the reaction CH3C(CH)O* → CH3CO* + CH* on Ru(0001) by optB88-vdW//rev-vdW-DF2 (remark: the same calculation in rev-vdW-DF2 missed its lab check) => activation barrier from the adsorbed reactant 0.51 eV
breakdown of SiHN(CH3)2 already adsorbed on molybdenum (110) into N(CH3)2* and SiH* by r2SCAN+rVV10//rev-vdW-DF2 (remark: the same calculation in rev-vdW-DF2 missed its lab check) => activation barrier from the adsorbed reactant 0.48 eV